Calculated properties

orthorhombic Hf2TiN4 (Cmc2_1, No. 36) / PET-MAD, harmonic, on a structure that the potential relaxed and DFT didn't / lowest Γ-point optical phonon frequency from a machine-learned potential (negative if imaginary): 62 cm⁻¹ / highest Γ-point phonon frequency without LO-TO splitting (machine-learning potential): 719 cm⁻¹ / lowest cell-doubling zone-boundary phonon frequency (MLIP, imaginary modes shown as negative): 43 cm⁻¹ / largest imaginary phonon frequency from a machine-learning potential (given as negative, 0 if none): 0 cm⁻¹ / upper limit of the phonon spectrum predicted by an ML potential: 739 cm⁻¹ / average phonon frequency from a machine-learning interatomic potential: 378 cm⁻¹
orthorhombic La4AsO2 (Cmcm, No. 63) / PET-OMat, harmonic, on a structure that the potential relaxed and DFT didn't / lowest Γ-point optical phonon frequency from a machine-learned potential (negative if imaginary): 38 cm⁻¹ / highest Γ-point phonon frequency without LO-TO splitting (machine-learning potential): 299 cm⁻¹ / lowest cell-doubling zone-boundary phonon frequency (MLIP, imaginary modes shown as negative): 20 cm⁻¹ / largest imaginary phonon frequency from a machine-learning potential (given as negative, 0 if none): 0 cm⁻¹ / upper limit of the phonon spectrum predicted by an ML potential: 310 cm⁻¹ / average phonon frequency from a machine-learning interatomic potential: 147 cm⁻¹
monoclinic BaLa2Ga2As4 (Pc, No. 7) / PET-MAD, harmonic, on a structure that the potential relaxed and DFT didn't / lowest Γ-point optical phonon frequency from a machine-learned potential (negative if imaginary): 18 cm⁻¹ / highest Γ-point phonon frequency without LO-TO splitting (machine-learning potential): 271 cm⁻¹ / lowest cell-doubling zone-boundary phonon frequency (MLIP, imaginary modes shown as negative): 9 cm⁻¹ / largest imaginary phonon frequency from a machine-learning potential (given as negative, 0 if none): 0 cm⁻¹ / upper limit of the phonon spectrum predicted by an ML potential: 271 cm⁻¹ / average phonon frequency from a machine-learning interatomic potential: 128 cm⁻¹
triclinic Ga7Ge2 (P-1, No. 2) / PET-MAD, harmonic, on a structure that the potential relaxed and DFT didn't / lowest Γ-point optical phonon frequency from a machine-learned potential (negative if imaginary): 23 cm⁻¹ / highest Γ-point phonon frequency without LO-TO splitting (machine-learning potential): 308 cm⁻¹ / lowest cell-doubling zone-boundary phonon frequency (MLIP, imaginary modes shown as negative): 12 cm⁻¹ / largest imaginary phonon frequency from a machine-learning potential (given as negative, 0 if none): 0 cm⁻¹ / upper limit of the phonon spectrum predicted by an ML potential: 308 cm⁻¹ / average phonon frequency from a machine-learning interatomic potential: 143 cm⁻¹
orthorhombic Cu3Ga2P4 (Amm2, No. 38) / PET-MAD, harmonic, on a structure that the potential relaxed and DFT didn't / lowest Γ-point optical phonon frequency from a machine-learned potential (negative if imaginary): 13 cm⁻¹ / highest Γ-point phonon frequency without LO-TO splitting (machine-learning potential): 394 cm⁻¹ / lowest cell-doubling zone-boundary phonon frequency (MLIP, imaginary modes shown as negative): 6 cm⁻¹ / largest imaginary phonon frequency from a machine-learning potential (given as negative, 0 if none): 0 cm⁻¹ / upper limit of the phonon spectrum predicted by an ML potential: 394 cm⁻¹ / average phonon frequency from a machine-learning interatomic potential: 213 cm⁻¹
triclinic Sn2NbSiS6 (P1, No. 1) / PET-MAD, harmonic, on a structure that the potential relaxed and DFT didn't / lowest Γ-point optical phonon frequency from a machine-learned potential (negative if imaginary): 13 cm⁻¹ / highest Γ-point phonon frequency without LO-TO splitting (machine-learning potential): 538 cm⁻¹ / lowest cell-doubling zone-boundary phonon frequency (MLIP, imaginary modes shown as negative): 6 cm⁻¹ / largest imaginary phonon frequency from a machine-learning potential (given as negative, 0 if none): 0 cm⁻¹ / upper limit of the phonon spectrum predicted by an ML potential: 561 cm⁻¹ / average phonon frequency from a machine-learning interatomic potential: 214 cm⁻¹
PdHf2O5 (C2) / PET-MAD, harmonic, on a structure that the potential relaxed and DFT didn't / lowest Γ-point optical phonon frequency from a machine-learned potential (negative if imaginary): 29 cm⁻¹ / highest Γ-point phonon frequency without LO-TO splitting (machine-learning potential): 779 cm⁻¹ / lowest cell-doubling zone-boundary phonon frequency (MLIP, imaginary modes shown as negative): 11 cm⁻¹ / largest imaginary phonon frequency from a machine-learning potential (given as negative, 0 if none): 0 cm⁻¹ / upper limit of the phonon spectrum predicted by an ML potential: 786 cm⁻¹ / average phonon frequency from a machine-learning interatomic potential: 356 cm⁻¹
SnMo3SiN5 (P-1) / PET-MAD, harmonic, on a structure that the potential relaxed and DFT didn't / lowest Γ-point optical phonon frequency from a machine-learned potential (negative if imaginary): 4 cm⁻¹ / highest Γ-point phonon frequency without LO-TO splitting (machine-learning potential): 963 cm⁻¹ / lowest cell-doubling zone-boundary phonon frequency (MLIP, imaginary modes shown as negative): 2 cm⁻¹ / largest imaginary phonon frequency from a machine-learning potential (given as negative, 0 if none): 0 cm⁻¹ / upper limit of the phonon spectrum predicted by an ML potential: 1004 cm⁻¹ / average phonon frequency from a machine-learning interatomic potential: 412 cm⁻¹
orthorhombic Sc2GeS5 (Imm2, No. 44) / a learned potential, harmonic, on a structure that the potential relaxed and DFT didn't / lowest Γ-point optical phonon frequency from a machine-learned potential (negative if imaginary): 71 cm⁻¹ / highest Γ-point phonon frequency without LO-TO splitting (machine-learning potential): 449 cm⁻¹ / lowest cell-doubling zone-boundary phonon frequency (MLIP, imaginary modes shown as negative): 43 cm⁻¹ / largest imaginary phonon frequency from a machine-learning potential (given as negative, 0 if none): 0 cm⁻¹ / upper limit of the phonon spectrum predicted by an ML potential: 457 cm⁻¹ / average phonon frequency from a machine-learning interatomic potential: 240 cm⁻¹
orthorhombic Y4AgGa3 (Imma, No. 74) / a learned potential, harmonic, on a structure that the potential relaxed and DFT didn't / lowest Γ-point optical phonon frequency from a machine-learned potential (negative if imaginary): 3 cm⁻¹ / highest Γ-point phonon frequency without LO-TO splitting (machine-learning potential): 207 cm⁻¹ / lowest cell-doubling zone-boundary phonon frequency (MLIP, imaginary modes shown as negative): -1 cm⁻¹ / upper limit of the phonon spectrum predicted by an ML potential: 207 cm⁻¹
tetragonal NiW2O6 (P4_2/mnm, No. 136) / PET-OMat, harmonic, on a structure that the potential relaxed and DFT didn't / lowest Γ-point optical phonon frequency from a machine-learned potential (negative if imaginary): 84 cm⁻¹ / highest Γ-point phonon frequency without LO-TO splitting (machine-learning potential): 826 cm⁻¹ / lowest cell-doubling zone-boundary phonon frequency (MLIP, imaginary modes shown as negative): 53 cm⁻¹ / largest imaginary phonon frequency from a machine-learning potential (given as negative, 0 if none): 0 cm⁻¹ / upper limit of the phonon spectrum predicted by an ML potential: 840 cm⁻¹ / average phonon frequency from a machine-learning interatomic potential: 371 cm⁻¹
orthorhombic SrZn2MoN4 (Pmn2_1, No. 31) / PET-MAD, harmonic, on a structure that the potential relaxed and DFT didn't / lowest Γ-point optical phonon frequency from a machine-learned potential (negative if imaginary): 94 cm⁻¹ / highest Γ-point phonon frequency without LO-TO splitting (machine-learning potential): 876 cm⁻¹ / lowest cell-doubling zone-boundary phonon frequency (MLIP, imaginary modes shown as negative): 60 cm⁻¹ / largest imaginary phonon frequency from a machine-learning potential (given as negative, 0 if none): 0 cm⁻¹ / upper limit of the phonon spectrum predicted by an ML potential: 881 cm⁻¹ / average phonon frequency from a machine-learning interatomic potential: 349 cm⁻¹
orthorhombic CaV4CoInSi (Pmma, No. 51) / PET-OMat, harmonic, on a structure that the potential relaxed and DFT didn't / lowest Γ-point optical phonon frequency from a machine-learned potential (negative if imaginary): 14 cm⁻¹ / highest Γ-point phonon frequency without LO-TO splitting (machine-learning potential): 431 cm⁻¹ / lowest cell-doubling zone-boundary phonon frequency (MLIP, imaginary modes shown as negative): -37 cm⁻¹ / largest imaginary phonon frequency from a machine-learning potential (given as negative, 0 if none): -37 cm⁻¹ / upper limit of the phonon spectrum predicted by an ML potential: 435 cm⁻¹
In5Ge3 (P-3m1) / PET-MAD, harmonic, on a structure that the potential relaxed and DFT didn't / lowest Γ-point optical phonon frequency from a machine-learned potential (negative if imaginary): 4 cm⁻¹ / highest Γ-point phonon frequency without LO-TO splitting (machine-learning potential): 298 cm⁻¹ / lowest cell-doubling zone-boundary phonon frequency (MLIP, imaginary modes shown as negative): -26 cm⁻¹ / largest imaginary phonon frequency from a machine-learning potential (given as negative, 0 if none): -26 cm⁻¹ / upper limit of the phonon spectrum predicted by an ML potential: 298 cm⁻¹
orthorhombic Zr6Si (Fmmm, No. 69) / PET-MAD, harmonic, on a structure that the potential relaxed and DFT didn't / lowest Γ-point optical phonon frequency from a machine-learned potential (negative if imaginary): 18 cm⁻¹ / highest Γ-point phonon frequency without LO-TO splitting (machine-learning potential): 355 cm⁻¹ / lowest cell-doubling zone-boundary phonon frequency (MLIP, imaginary modes shown as negative): 9 cm⁻¹ / largest imaginary phonon frequency from a machine-learning potential (given as negative, 0 if none): 0 cm⁻¹ / upper limit of the phonon spectrum predicted by an ML potential: 355 cm⁻¹ / average phonon frequency from a machine-learning interatomic potential: 160 cm⁻¹
orthorhombic Ni2HfO5 (Pbam, No. 55) / PET-OMat, harmonic, on a structure that the potential relaxed and DFT didn't / lowest Γ-point optical phonon frequency from a machine-learned potential (negative if imaginary): 75 cm⁻¹ / highest Γ-point phonon frequency without LO-TO splitting (machine-learning potential): 708 cm⁻¹ / lowest cell-doubling zone-boundary phonon frequency (MLIP, imaginary modes shown as negative): 58 cm⁻¹ / largest imaginary phonon frequency from a machine-learning potential (given as negative, 0 if none): 0 cm⁻¹ / upper limit of the phonon spectrum predicted by an ML potential: 711 cm⁻¹ / average phonon frequency from a machine-learning interatomic potential: 380 cm⁻¹
orthorhombic Zn3PtO5 (Pmn2_1, No. 31) / PET-MAD, harmonic, on a structure that the potential relaxed and DFT didn't / lowest Γ-point optical phonon frequency from a machine-learned potential (negative if imaginary): 33 cm⁻¹ / highest Γ-point phonon frequency without LO-TO splitting (machine-learning potential): 663 cm⁻¹ / lowest cell-doubling zone-boundary phonon frequency (MLIP, imaginary modes shown as negative): 16 cm⁻¹ / largest imaginary phonon frequency from a machine-learning potential (given as negative, 0 if none): 0 cm⁻¹ / upper limit of the phonon spectrum predicted by an ML potential: 675 cm⁻¹ / average phonon frequency from a machine-learning interatomic potential: 344 cm⁻¹
CuIn2Si2N5 (Cmc21) / PET-MAD, harmonic, on a structure that the potential relaxed and DFT didn't / lowest Γ-point optical phonon frequency from a machine-learned potential (negative if imaginary): 80 cm⁻¹ / highest Γ-point phonon frequency without LO-TO splitting (machine-learning potential): 1004 cm⁻¹ / lowest cell-doubling zone-boundary phonon frequency (MLIP, imaginary modes shown as negative): 55 cm⁻¹ / largest imaginary phonon frequency from a machine-learning potential (given as negative, 0 if none): 0 cm⁻¹ / upper limit of the phonon spectrum predicted by an ML potential: 1029 cm⁻¹ / average phonon frequency from a machine-learning interatomic potential: 452 cm⁻¹
trigonal Hf2NbFe (P-3m1, No. 164) / PET-OMat, harmonic, on a structure that the potential relaxed and DFT didn't / lowest Γ-point optical phonon frequency from a machine-learned potential (negative if imaginary): 9 cm⁻¹ / highest Γ-point phonon frequency without LO-TO splitting (machine-learning potential): 328 cm⁻¹ / lowest cell-doubling zone-boundary phonon frequency (MLIP, imaginary modes shown as negative): 4 cm⁻¹ / largest imaginary phonon frequency from a machine-learning potential (given as negative, 0 if none): 0 cm⁻¹ / upper limit of the phonon spectrum predicted by an ML potential: 328 cm⁻¹ / average phonon frequency from a machine-learning interatomic potential: 136 cm⁻¹
orthorhombic ZrRu2O5 (Pmn2_1, No. 31) / PET-OMat, harmonic, on a structure that the potential relaxed and DFT didn't / lowest Γ-point optical phonon frequency from a machine-learned potential (negative if imaginary): 20 cm⁻¹ / highest Γ-point phonon frequency without LO-TO splitting (machine-learning potential): 767 cm⁻¹ / lowest cell-doubling zone-boundary phonon frequency (MLIP, imaginary modes shown as negative): -34 cm⁻¹ / largest imaginary phonon frequency from a machine-learning potential (given as negative, 0 if none): -45 cm⁻¹ / upper limit of the phonon spectrum predicted by an ML potential: 783 cm⁻¹
monoclinic Zn3Ti2N4 (Cm, No. 8) / PET-MAD, harmonic, on a structure that the potential relaxed and DFT didn't / lowest Γ-point optical phonon frequency from a machine-learned potential (negative if imaginary): 14 cm⁻¹ / highest Γ-point phonon frequency without LO-TO splitting (machine-learning potential): 761 cm⁻¹ / lowest cell-doubling zone-boundary phonon frequency (MLIP, imaginary modes shown as negative): -15 cm⁻¹ / largest imaginary phonon frequency from a machine-learning potential (given as negative, 0 if none): -15 cm⁻¹ / upper limit of the phonon spectrum predicted by an ML potential: 761 cm⁻¹
tetragonal Eu3Dy2Si3 (P4/mbm, No. 127) / PET-OMat, harmonic, on a structure that the potential relaxed and DFT didn't / lowest Γ-point optical phonon frequency from a machine-learned potential (negative if imaginary): 31 cm⁻¹ / highest Γ-point phonon frequency without LO-TO splitting (machine-learning potential): 344 cm⁻¹ / lowest cell-doubling zone-boundary phonon frequency (MLIP, imaginary modes shown as negative): 16 cm⁻¹ / largest imaginary phonon frequency from a machine-learning potential (given as negative, 0 if none): 0 cm⁻¹ / upper limit of the phonon spectrum predicted by an ML potential: 344 cm⁻¹ / average phonon frequency from a machine-learning interatomic potential: 131 cm⁻¹
triclinic Cu3Sn2O5 (P1, No. 1) / PET-OMat, harmonic, on a structure that the potential relaxed and DFT didn't / lowest Γ-point optical phonon frequency from a machine-learned potential (negative if imaginary): 9 cm⁻¹ / highest Γ-point phonon frequency without LO-TO splitting (machine-learning potential): 694 cm⁻¹ / lowest cell-doubling zone-boundary phonon frequency (MLIP, imaginary modes shown as negative): -50 cm⁻¹ / largest imaginary phonon frequency from a machine-learning potential (given as negative, 0 if none): -50 cm⁻¹ / upper limit of the phonon spectrum predicted by an ML potential: 708 cm⁻¹
monoclinic SrCu4O3 (Cm, No. 8) / PET-MAD, harmonic, on a structure that the potential relaxed and DFT didn't / lowest Γ-point optical phonon frequency from a machine-learned potential (negative if imaginary): 47 cm⁻¹ / highest Γ-point phonon frequency without LO-TO splitting (machine-learning potential): 613 cm⁻¹ / lowest cell-doubling zone-boundary phonon frequency (MLIP, imaginary modes shown as negative): 20 cm⁻¹ / largest imaginary phonon frequency from a machine-learning potential (given as negative, 0 if none): 0 cm⁻¹ / upper limit of the phonon spectrum predicted by an ML potential: 625 cm⁻¹ / average phonon frequency from a machine-learning interatomic potential: 251 cm⁻¹